First-principles data

formula  space group  case  theory  remark  result
Bi2Sr4O  I4mm, No. 107  -  G0W0 with spin-orbit coupling  -  calculated band gap 1.44 eV
CoCuAl3  P3m1  -  DFT (PBEsol)  -  resistivity at 300 K of a square wire 8 nm wide 20.0 μΩ cm
ReTaSi  P-62m, No. 189  -  the bands' velocities (r²SCAN, with PBEsol's spin-orbit correction)  -  plasma energy in r2SCAN, with any correction for spin-orbit coupling 2.75 eV
SrO2  I4/mmm, No. 139  -  r²SCANh  -  net magnetic moment 0.00 μB per atom
YSbSe3  P21/m, No. 11  (0 0 1) face  r2SCAN meta-GGA  -  ionization potential 5.87 eV
AlInSb2  P-4m2, No. 115  -  HSEsol  -  net magnetic moment 0.00 μB per atom
Zn2Ge3O8  P4332, No. 212  temperature: 300  Boltzmann equation in the hybrid HSE06  -  mean lattice thermal conductivity at 300 K by the Boltzmann equation in HSE06 11.87 W/(m K); lattice thermal conductivity in its worst direction at 300 K by the Boltzmann equation in HSE06 11.87 W/(m K); ratio of the best direction's lattice thermal conductivity to the worst's at 300 K by the Boltzmann equation in HSE06 1.00; mean width of the phonons, as a share of their frequency, at 300 K by the Boltzmann equation in HSE06 1.45 %; share of the lattice thermal conductivity that is tunnelling between modes at 300 K by the Boltzmann equation in HSE06 4.47 %
Ga2Sm2Te  R-3m, No. 166  -  rev-vdW-DF2  -  volume 25.2 Å³ per atom
MnKF4  P4/mmm, No. 123  -  HSE06 hybrid DFT  -  calculated band gap 2.79 eV
W3Sr5O14  Aea2, No. 41  -  r2SCAN meta-GGA  -  volume 14.3 Å³ per atom
Co3Mg2O8  P-1, No. 2  -  r²SCAN+U  without scattering by spins  lattice thermal conductivity along a at 300 K by the Boltzmann equation in r2SCAN+U 22.02 W/(m K); lattice thermal conductivity along b at 300 K by the Boltzmann equation in r2SCAN+U 22.21 W/(m K); lattice thermal conductivity along c at 300 K by the Boltzmann equation in r2SCAN+U 16.39 W/(m K); lattice thermal conductivity in its best direction at 300 K by the Boltzmann equation in r2SCAN+U 22.24 W/(m K); mean lattice thermal conductivity with one isotope of each element at 300 K by the Boltzmann equation in r2SCAN+U 19.19 W/(m K)
BiSb3Se6  P21/m, No. 11  temperature: 300  DFT (PBEsol)  -  lattice thermal conductivity in its best direction at 300 K by the Boltzmann equation in PBEsol 0.94 W/(m K); mean lattice thermal conductivity with one isotope of each element at 300 K by the Boltzmann equation in PBEsol 0.58 W/(m K); share of the heat-carrying phonons' scattering that is by four-phonon collisions at 300 K by the Boltzmann equation in PBEsol 11.9 %; free path beyond which half of the heat is carried at 300 K by the Boltzmann equation in PBEsol 3.5 nm; lattice thermal conductivity along a at 300 K by the Boltzmann equation in PBEsol 0.49 W/(m K); lattice thermal conductivity along b at 300 K by the Boltzmann equation in PBEsol 0.94 W/(m K)
Pr3AsSe2  Immm, No. 71  -  r2SCAN meta-GGA  -  volume 27.7 Å³ per atom
Pd7Mo  C2/m, No. 12  spin-orbit: if heavy  r²SCAN with the coupling to phonons  -  Sommerfeld coefficient γ in r2SCAN, with any correction for spin-orbit coupling 19.22 mJ/(mol K²)
GaCuY2Ge2  P-6m2, No. 187  -  r2SCAN meta-GGA  -  net magnetic moment 0.00 μB per atom
In4Rh2Hf5  Pbam, No. 55  (1 3 0) face  r2SCAN meta-GGA  -  surface energy 1.58 J/m²
RuMo2Se4  P1  -  r²SCAN+rVV10  -  net magnetic moment 0.00 μB per atom
rhombohedral Ni3C  -  -  DFT (PBEsol)  -  volume 9.5 Å³ per atom
Er3B5O12  Pmna, No. 53  -  r2SCAN meta-GGA  4f moments left out  net magnetic moment 0.00 μB per atom
IrBiSe  P213, No. 198  -  r²SCAN+rVV10  -  lattice thermal conductivity along a at 300 K by the Boltzmann equation in r2SCAN 13.93 W/(m K); lattice thermal conductivity along b at 300 K by the Boltzmann equation in r2SCAN 13.93 W/(m K); lattice thermal conductivity along c at 300 K by the Boltzmann equation in r2SCAN 13.93 W/(m K); free path beyond which half of the heat is carried at 300 K by the Boltzmann equation in r2SCAN 129.6 nm; mean lattice thermal conductivity with one isotope of each element at 300 K by the Boltzmann equation in r2SCAN 14.03 W/(m K); share of the heat-carrying phonons' scattering that is by four-phonon collisions at 300 K by the Boltzmann equation in r2SCAN 2.6 %
Pt4Ho3  R-3, No. 148  -  anisotropic Eliashberg theory in r²SCAN  -  superconducting temperature by anisotropic Eliashberg theory in r2SCAN 0.0 K
GaHf2  I4/mcm, No. 140  (1 1 1) face  r2SCAN meta-GGA  -  work function 3.85 eV
chalcopyrite CdSiAs2  -  -  Boltzmann equation in r²SCAN  -  share of the lattice thermal conductivity that is tunnelling between modes at 300 K by the Boltzmann equation in r2SCAN 1.52 %; ratio of the best direction's lattice thermal conductivity to the worst's at 300 K by the Boltzmann equation in r2SCAN 1.11; lattice thermal conductivity in its worst direction at 300 K by the Boltzmann equation in r2SCAN 7.14 W/(m K); mean width of the phonons, as a share of their frequency, at 300 K by the Boltzmann equation in r2SCAN 0.99 %; mean lattice thermal conductivity at 300 K by the Boltzmann equation in r2SCAN 7.66 W/(m K)
TaZr2C  R-3m, No. 166  -  r2SCAN meta-GGA  -  bulk modulus 153 GPa